Simulation summary

orthorhombic Hf2Pd2Au (001) surface [Cmcm] / RPBE (remark: on (001), next to Au and Hf) / E_ads(dissociated N2, adjacent fragments, RPBE) -1.76 eV
tetragonal MnCo3Al2 (110) surface [P4/mmm] / RPBE (remark: on (110), next to Al, Co and Mn) / E_ads(dissociated N2, adjacent fragments, RPBE) -0.86 eV